Calculated properties

Formula  Space group  Case  experimental value  Functional  Result
BaFe2Si2  I4/mmm  (101) facet, 11.4 Å film  -  GGA-PBEsol  net spin moment 0.3 μB/atom
2H-zinc sulfide  -  Hf_Zn defect, 1 in 18  undoped ZnS (2H, P63mc): band gap = 3.91 eV (2 K, gap at Gamma)  HSE  computed max. energy gap near E_F 3.131 eV; computed energy gap between occupied and unoccupied states 0.079 eV; maximum local spin moment 1.104 Bohr magnetons
Ge3Se4  C2/m  (010) facet, 9.3 Å film  -  MGGAC  vacuum work function 5.2 eV
Au6CoGa6Ni2  R3  -  -  HSE  average DOS within approximately ±0.4 eV of the Fermi level 0.351 states/eV per atom
delafossite silver indium oxide  -  Si_Ag defect, 1 in 7  -  r²SCAN  cell parameter a 3.328 Å; c 18.73 Å; average bond length at the dopant site (2 nearest neighbors) 1.643 Å; ΔV_atom/V_atom 1.621 %
indium(III) telluride  R-3c  (0001) facet, 6.7 Å film  -  GGA-PBEsol  E_vac − E_CBM 5.0 eV
AlInS2  C2  (100) facet, 10.0 Å film  -  HSE  computed minimum direct energy gap 1.948 eV
InSb2Zr  Amm2  -  -  r²SCAN  cell parameter a 4.324 Å; unit-cell parameter b 4.033 Å; c 11.52 Å